Simulation summary

non-crystalline In–Ga–Zn oxide with [In]:[Ga]:[Zn] = 5:1:3, O atom (bonded to 2 In and 2 Zn; 3.46 Å from the defect) at an O vacancy (charge +2; the missing O was bonded to 2 In and 1 Ga; nearest metals In at 1.4 Å, In at 2.5 Å, Zn at 2.9 Å, Ga at 3.0 Å and Zn at 3.3 Å) by r2SCAN (remark: not checked against measurements; a learned potential made the glass; includes a lasting rearrangement of the glass; without the cell's charged background, about 0.2 eV higher per unit of positive charge; with the core hole its sign may differ) => initial-state O 1s binding-energy shift (relative to its element's mean in the defect-free film) -0.18 eV, initial-state O 1s binding-energy shift (relative to the same atom without the defect) -0.12 eV
α-cristobalite SiO2(101) at a hydroxyl coverage of 4.9 nm⁻² (one OH per silanol Si), reaction O-AlMe2* + H2O2 → O-AlMe(OOH)* + CH4 (co-reactant's ligand exchange; following O-H* + AlMe3 → O-AlMe2* + CH4; the grafted Al is bonded to one O and one OH of the surface), periodic cell with a 1.63 nm² cross section by transition-state theory on HSE06-D3(BJ)//r²SCAN+rVV10 with a ωB97M-V cluster correction (remark: r2SCAN+rVV10 missed its lab check on barriers) => log10 of the rate of crossing the barrier in s⁻¹ (from the gas at 1 Torr, per free site, 100 °C) -0.5, log10 of the rate of crossing the barrier in s⁻¹ (from the gas at 1 Torr, per free site, 200 °C) 0.0, log10 of the rate of crossing the barrier in s⁻¹ (from the gas at 1 Torr, per free site, 300 °C) 0.3, log10 of the rate of crossing the barrier in s⁻¹ (from the gas at 1 Torr, per free site, 400 °C) 0.5, log10 of the rate constant of crossing the barrier in s⁻¹ (from the adsorbed state, 100 °C) 0.7, log10 of the rate constant of crossing the barrier in s⁻¹ (from the adsorbed state, 200 °C) 3.2
reaction Rh(CH2CHCH2)(CO)2(g) + 7/2 H2(g) → Rh(s) + 2 CO(g) + 3 CH4(g) by r²SCAN+rVV10//rev-vdW-DF2 (remark: this method missed its lab check, putting depositions too far uphill) => electronic reaction energy -2.47 eV, reaction free energy with each gas at 1 bar (200 °C) -2.49 eV, reaction free energy with each gas at 1 bar (300 °C) -2.58 eV, reaction free energy with each gas at 1 bar (400 °C) -2.66 eV
non-crystalline In–Ga–Zn oxide with [In]:[Ga]:[Zn] = 1:1:2, In atom (bonded to 6 O; 3.82 Å from the defect) at an O vacancy (charge +2; the missing O was bonded to 1 In and 2 Ga; nearest metals Ga at 1.8 Å, In at 2.4 Å, Ga at 2.7 Å, Ga at 3.2 Å and In at 3.6 Å) by r2SCAN (remark: not checked against measurements; a learned potential made the glass; without the cell's charged background, about 0.2 eV higher per unit of positive charge; with the core hole its sign may differ) => initial-state In 1s binding-energy shift (relative to its element's mean in the defect-free film) 0.12 eV, initial-state In 1s binding-energy shift (relative to the same atom without the defect) 0.30 eV
Pd2Si (space group P-62m), W migration by the vacancy mechanism, on Pd's site, paired with a vacancy of Pd by optB86b-vdW on r²SCAN geometries (remark: the same calculation in r2SCAN missed its lab check) => activation energy of diffusion at a fixed vacancy concentration 1.32 eV
amorphous In-Ga-Zn oxide (In:Ga:Zn = 2:1:1), O atom (neighbours Ga at 1.91 Å (which has 4 O), Zn at 1.99 Å (4 O), Zn at 2.06 Å (4 O), In at 2.27 Å (5 O); 2.94 Å from the defect) at an O vacancy with one H 2.0 Å away (charge 0; as H on metal; the missing O was bonded to 2 In and 2 Zn; the metals nearest to the vacant site are In at 2.1 Å, In at 2.2 Å, Zn at 2.2 Å, Zn at 2.4 Å and Zn at 3.4 Å) by r2SCAN (remark: a learned potential made the glass; it may ionize in a larger cell; this form is never the stable one in HSE06) => net s spin on the atom (in its PAW sphere) 0.008 electrons, net p spin on the atom (in its PAW sphere) 0.042 electrons
transition state of the gas-phase protolysis MoH2(EtCp)2 + HI → MoH2(EtCp)I + EtCpH, singlet path; EtCpH: 1-ethylcyclopentadiene by ωB97X-D3(BJ) => magnitude of the imaginary frequency 259 cm-1, total Hirshfeld charge on the first reactant's atoms -0.12 e
clean Si(001)-2×1, reaction SiH3Cl(g) → SiH2Cl* + H* (dissociative adsorption) at neighbouring atoms of two dimers in one row (bare Ge and bare Ge), 2.36 nm² cell by transition-state theory on HSE06-D3(BJ)//r²SCAN+rVV10 (remark: r2SCAN+rVV10 missed its lab check on barriers; a state with two lone dangling bonds may have a lower, spin-polarized form) => log10 of the rate constant of crossing the barrier in s⁻¹ (from the adsorbed state, 800 °C) 8.3, log10 of the rate constant of crossing the barrier in s⁻¹ (from the adsorbed state, 1000 °C) 8.8
monoclinic (P21/c) ZrO2 with Ge on 3.12% of the cation sites and Ce on 3.12% of the cation sites, stress-free, one quasi-random Zr30GeCeO64 cell by r2SCAN (remark: not checked against measurements) => mean optical permittivity 4.88
cubic CaF2, interstitial La diffusion, path: the lowest for long-range travel, charge +3 by r2SCAN (remark: not checked against measurements) => lowest principal value of the saddle's elastic dipole less the ground state's orientation average (positive if it expands the crystal) 5.3 eV, middle principal value of the saddle's elastic dipole less the ground state's orientation average (positive if it expands the crystal) 10.1 eV, highest principal value of the saddle's elastic dipole less the ground state's orientation average (positive if it expands the crystal) 11.3 eV
In-Ga-O in the amorphous phase (In:Ga at. ratio 1:5), O atom (neighbours Ga at 1.82 Å (which has 4 O), Ga at 1.97 Å (4 O), In at 2.10 Å (5 O); 2.28 Å from the defect) at an O vacancy (charge +2; the missing O was bonded to 1 In and 2 Ga; nearest metals Ga at 2.2 Å, In at 2.3 Å, Ga at 2.7 Å, Ga at 2.9 Å and Ga at 3.3 Å), spectral broadening 1 eV, measured ZnO peak used as the energy calibration standard by r²SCAN with half a core hole (remark: such values missed their lab check; a learned potential made the glass) => onset of the O K-edge absorption (where the cross-section reaches 0.25 Mb) 531.88 eV, centroid of the O K-edge absorption (over 528 to 548 eV) 538.83 eV, peak energy of the O K-edge absorption (1st of 2 peaks) 534.8 eV, peak energy of the O K-edge absorption (2nd of 2 peaks) 539.3 eV
In-Zn-O in the amorphous phase (In:Zn at. ratio 1:5), Zn atom (neighbours O at 1.94, 1.95 and 2.04 Å; nearest metal Zn at 2.76 Å; 1.85 Å from the defect) with the most spin in its sphere at an O vacancy with one H 2.0 Å away (charge 0; as H on metal; the missing O was bonded to 4 Zn; the metals nearest to the vacant site are Zn at 1.9 Å, Zn at 1.9 Å, Zn at 2.3 Å, Zn at 2.4 Å and Zn at 3.4 Å) by r2SCAN (remark: not checked against measurements; a learned potential made the glass; it may ionize in a larger cell; the isotropic part lacks core polarization; this form is never the stable one in HSE06) => isotropic ⁶⁷Zn hyperfine coupling 235 MHz, principal ⁶⁷Zn hyperfine value (smallest in size) 225 MHz, principal ⁶⁷Zn hyperfine value (middle in size) 227 MHz, principal ⁶⁷Zn hyperfine value (largest in size) 252 MHz
Os (space group #194), substitutional Nb impurity by r2SCAN (remark: not checked against measurements) => solution energy (against bulk Nb) -0.58 eV
bare tetragonal SrTiO3(001), TiO2-ended, ordered monolayer of the thiol C12H26S (R-SH → RS* + H*, R = dodecyl, H* on a surface anion), coverage 3.3 molecules nm⁻², 1 per surface cell by rev-vdW-DF2 (remark: this kind of calculation missed its lab check) => monolayer thickness (from the uncoated surface's top atom to the molecules', not counting H) 11.8 Å
fragmentation of surface-bound SiH3CH3 into CH3 and SiH3 adsorbates on Si-terminated Mo3Si(110) after preadsorption of 7.4 × 10¹⁴ Br atoms/cm², simulation cell of 1.35 nm² in the surface plane by harmonic transition-state theory on rev-vdW-DF2 (remark: this method missed its lab check on clean surfaces' barriers) => log10 of the forward rate constant in s⁻¹ (200 °C) -3.4, log10 of the forward rate constant in s⁻¹ (300 °C) -1.2, log10 of the forward rate constant in s⁻¹ (400 °C) 0.4, log10 of the reaction probability per collision from the gas (300 °C, if the layer doesn't block it) -14.1
ZB GaAs, antisite Ga on the As sublattice complexed with a N-for-As substitution, charge 0, spin 1, about Cs symmetry, nucleus: As with 4 Ga at 2.45 to 2.47 Å, 4.02 Å from the atom with the most spin, mean of 2 alike, the lower in isotropic coupling's size of 2 such by HSE06 (remark: the ground state is unsure; the isotropic part lacks core polarization; in a test radical the isotropic part was over 25% off the all-electron value) => principal ⁷⁵As hyperfine value (smallest in size) 13.9 MHz, principal ⁷⁵As hyperfine value (middle in size) 14.5 MHz, principal ⁷⁵As hyperfine value (largest in size) 36.7 MHz